First-principles data

When LiMgN [P42/mmc] is calculated with r2SCAN+rVV10, the density is 2.45 g/cm³ and the cohesive energy is 3.48 eV/atom. In experiments on LiMgN (antifluorite type), the density is 2.41 g/cm³.
We ran r2SCAN+rVV10 on CH4O2Se [P-1] and found that its density is 2.58 g/cm³, its energy above competing phases is 333 meV/atom and its cohesive energy is 3.65 eV/atom.
We ran DFT (r2SCAN) on Sc3Co3Ge2Si [P-62m] and found that its density is 5.86 g/cm³, its energy above competing phases is 6 meV/atom, its cohesive energy is 5.00 eV/atom and its states at Fermi level is 0.27 per eV per atom.
We ran r2SCAN+rVV10 on Mn3FeTe4 [I-42m] and found that its density is 5.05 g/cm³, its energy above competing phases is 70 meV/atom and its cohesive energy is 3.54 eV/atom.